Computed values

compound & system & method & remark & outward kinetic energy left to the HfCl2O once it has escaped (estimated after a recoil of 17.1 eV) [eV] \\
\hline
monoclinic HfO2(-111), initially bare, with O replaced by 2 Cl at 0.8 per nm² & recoil ejection of HfCl2 from the surface, HfCl2 incl. shared ligands, outward surface-normal kick, 5 Hf-O, 3 Cl-Hf surface bonds, Hf 1.77 Å below the top atom, 1.31 nm² cell, 0 K & r2SCAN molecular dynamics & not checked against measurements; may be off, as the trajectory didn't conserve energy well & 0.05 \\